Calculated properties

When the reaction HfCp(NMe2)3 → C11H22HfN3* + H* (by C-H scission; HfCp(NMe2)3 = (cyclopentadienyl)tris(dimethylamido)hafnium) at a full inhibitor layer of trimethylamine (bound by NMe3 → C3H8N* + ½ H2; 3.4 per nm²) on bare W(110) (1.48 nm² cell) is calculated with r2SCAN+rVV10 (remark: the inhibitors move aside, over an unknown barrier), the transition-state Bader charge of the reacting C atom is 0.24 e and the transition-state Bader charge of the reacting H atom is -0.25 e.
When the reaction HfCp(NMe2)3 → C11H22HfN3* + H* (by C-H scission; HfCp(NMe2)3 = (cyclopentadienyl)tris(dimethylamido)hafnium) at a full inhibitor layer of benzenethiol (bound by PhSH → C6H5* + S* + ½ H2; 1.9 per nm²) on clean Ru(0001) surface (cell footprint 1.57 nm²) is calculated with r2SCAN+rVV10 (remark: the inhibitors move aside, over an unknown barrier), the transition-state Bader charge of the reacting C atom is 0.33 e and the transition-state Bader charge of the reacting H atom is -0.12 e.
When the reaction Hf(NEtMe)4 → C12H31HfN4* + H* (by C-H scission; Hf(NEtMe)4 = tetrakis(ethylmethylamido)hafnium) on clean Pt(111) surface (cell footprint 1.07 nm²) is calculated with r2SCAN+rVV10 (remark: crowded by its periodic images; its electronic state is in doubt), the transition-state Bader charge of the reacting C atom is 0.61 e and the transition-state Bader charge of the reacting H atom is 0.00 e.
We ran r2SCAN+rVV10 on the reaction Mo(PhEt)2 → C16H19Mo* + H* (by C-H scission; Mo(PhEt)2 = bis(ethylbenzene)molybdenum) at a full inhibitor layer of butanal (bound by butanal → C4H7O* + ½ H2; 5.9 per nm²), less one molecule per cell, on clean Mo(110) surface (cell footprint 1.54 nm²) and found that its transition-state Bader charge of the reacting C atom is -0.22 e and its transition-state Bader charge of the reacting H atom is -0.28 e.
When the reaction H(g) + CH3* → CH2* + H2(g) (abstraction by a radical) at a surface Si atom at a step's edge on 4H-SiC(0001̄) with bilayer-height steps and H termination away from the reaction site (H adsorbed on a neighbouring Si atom, 2.62 nm² slab cell) is calculated with r2SCAN+rVV10, the transition-state Bader charge of the reacting C atom is -0.80 e.
When the etch step (*CH2)SiF2(CH3) + HF(g) + NH3(g) → *CH3 + NH3(g) + SiF3(CH3)(g) (HF breaking the last Si-C back bond, with NH3 as the proton's relay) on α-cristobalite SiO₂(101) slab terminated by 4.9 single Si–OH groups per nm² of surface (computational cell spanning 1.63 nm² in the surface plane) is calculated with r2SCAN+rVV10 (remark: the saddle covers only a later part of the step; charges from the smooth valence density), the transition-state Bader charge q of the reacting carbon atom is -1.18 e, the transition-state Bader charge q of the reacting silicon atom is 3.07 e, the transition-state Bader charge q of the reacting fluorine atom is -0.87 e and the transition-state Bader charge q of the reacting nitrogen atom is -1.31 e.
We ran r2SCAN+rVV10 on the reaction Hf(OtBu)4 → C16H35HfO4* + H* (by C-H scission; Hf(OtBu)4 = tetrakis(tert-butoxo)hafnium) at a full inhibitor layer of ethanol (bound by EtOH → C2H5O* + ½ H2; 4.7 per nm²) on clean Cu(111) surface (cell footprint 1.48 nm²) (remark: an unconfirmed saddle; the inhibitors move aside, over an unknown barrier) and found that its transition-state Bader charge of the reacting C atom is -0.18 e and its transition-state Bader charge of the reacting H atom is -0.12 e.
When the reaction Hf(NEtMe)4 → C12H31HfN4* + H* (by C-H scission, on the surface's metal atoms; Hf(NEtMe)4 = tetrakis(ethylmethylamido)hafnium) on clean (100) surface of TiN (cell footprint 1.16 nm²) is calculated with r2SCAN+rVV10 (remark: crowded by its periodic images), the transition-state Bader charge of the reacting C atom is 0.15 e and the transition-state Bader charge of the reacting H atom is -0.32 e.